Calculated properties

amorphous InGaZnO4, O atom (bonded to 2 Ga and 1 Zn; 2.96 Å from the defect) at an O vacancy holding one H (charge +1; as H on metal; the missing O was bonded to 1 In, 2 Ga and 1 Zn; nearest metals Ga at 1.8 Å, Zn at 2.1 Å, In at 2.3 Å, Ga at 2.3 Å and Ga at 3.4 Å); r²SCAN (remark: such values missed their lab check; a learned potential made the glass); oxygen-17 quadrupolar coupling C_Q 6.02 MHz; quadrupole asymmetry parameter η 0.69